## Ga$_2$ScInO$_6$ (R3, no. 146)
DFT (PBE) results
remark: doubtful
m$_h$* (harmonic average over directions): 2.056 m_0

## A15 Mo$_3$Ga, Zn-for-Ga substitution, doped with 12.5% zinc
r2SCAN meta-GGA results
cell length a: 4.943 Å
⟨d⟩ from the doped site to its 12 NNs: 2.759 Å
relative change in mean atomic volume: 0.048 %

## MnNiSe$_2$ (R3m, no. 160), freestanding sheet, 1-layer slab
rev-vdW-DF2 results
average nearest-neighbor distance: 2.357 Å
z$_{max}$ − z$_{min}$ of the atomic positions: 3.311 Å
cell length a: 3.817 Å

## Nb4C3 (R-3m), neutral N interstitial, 28-atom cell
DFT (PBEsol) results
maximum host-atom displacement: 0.032 Å

## Ni$_3$Sn$_2$Sb$_2$ (C2/m, no. 12), (001) face, 10.2 Å thick film
r2SCAN meta-GGA results
density of electronic states g(E) within roughly 0.2 eV on either side of the Fermi level: 0.414 states/eV per atom

## TaMoS$_3$Te (P3m1, no. 156), neutral S monovacancy (site 1 of 3), 24-atom host supercell, chemical potentials taken from the elemental phases
SevenNet-0 (machine-learned potential) results
remark: doubtful: it includes the strain energy of another functional's geometry
energy of formation: 2.77 eV

## NbAlMo (P3m1), (11-20) surface, 4.5 Å film
DFT (PBEsol) results
WF: 4.48 eV

## RuFe$_2$Ni (P4/mmm, no. 123), (110) face, 6.3 Å thick film
DFT (PBE) results
WF: 4.85 eV

## HfNi$_4$P$_2$ (P4$_2$/mnm, no. 136)
revTPSS results
density of electronic states g(E) within roughly 0.4 eV on either side of the Fermi level: 0.675 states/eV per atom

## ordered InSe$_{0.5}$S$_{0.5}$, Br-for-Se substitution in a sheet, 1 out of 9
r2SCAN meta-GGA results
remark: doubtful
total magnetic moment per cell: 0.500 μ_B
largest atomic spin magnetic moment: 0.013 μ_B

## Fe$_2$CoNi (P4/mmm, no. 123)
MACE-MPA-0 (machine-learned potential) results
mean atomic volume: 11.7 Å3/atom

## Ag (R-3m, no. 166), (0001) face, 21.3 Å thick film
r2SCAN meta-GGA results
specific surface energy: 0.90 J/m2
measured: Ag (Fm-3m): mean surface energy = 1.13 J/m² (solid-vapor interface)

## Co$_3$NiSi$_8$ (Pm-3m, no. 221), Fe-for-Co substitution, 1 out of 6
DFT (PBEsol) results
density of electronic states g(E) within roughly 0.4 eV on either side of the Fermi level: 0.312 states/eV per atom

## In$_2$AlPAs$_2$ (Cm, no. 8)
DFT (PBE) results
bulk modulus B$_0$: 59 GPa

## NaBi, (110) film, about 12 Å thick ({100} on the underlying cubic axes), with Li for the outermost Na
r2SCAN meta-GGA results
WF: 4.13 eV

## palmierite-type Ba$_3$Nb$_2$O$_8$
SevenNet-l3i5+D3(BJ) (machine-learned potential) results
E$_{form}$: -2.88 eV/atom

## Fe$_3$CoNi$_8$ (Cmmm, no. 65), neutral antisite Co on the Fe sublattice (next to 2 Co and 10 Ni), 24-site supercell
DFT (PBE) results
mean outward NN displacement Δr around the defect: -0.009 Å
maximum host-atom displacement: 0.016 Å

## NbSSe (P-3m1, no. 164), freestanding sheet, 4 layers thick
DFT (PBE) results
calculated E$_{gap}$: 0.00 eV

## BaSnF4 (barium tetrafluorostannate) (P4/nmm, #129), atomically thin sheet, 2 layers
PBEsol+D3 results
remark: doubtful
m$_h$* (harmonic average over directions): 2.442 m_0

## Si4C3Ge (Amm2), As substituting for Ge, 1 in 4
r2SCAN meta-GGA results
substitution energy E$_{sub}$: -0.66 eV

## Ge$_2$Sb$_2$Te$_5$ (Cm, no. 8), (010) face, 12.2 Å thick film
DFT (PBE) results
specific surface energy: 0.11 J/m2

## Cu$_3$In$_2$AlO$_6$ (C2/m, no. 12), (100) face, 10.1 Å thick film
DFT (PBEsol) results
CBM depth below vacuum: 4.62 eV

## ordered Zr$_{0.5}$Ti$_{0.5}$N (R-3m, no. 166), neutral Ti monovacancy, 32-site supercell
DFT (PBEsol) results
density of electronic states g(E) within roughly 0.4 eV on either side of the Fermi level: 0.318 states/eV per atom

## orthorhombic PdSe$_2$ (Pbca, no. 61), (100) face, 6.3 Å thick film
r2SCAN meta-GGA results
density of electronic states g(E) within roughly 0.2 eV on either side of the Fermi level: 0.224 states/eV per atom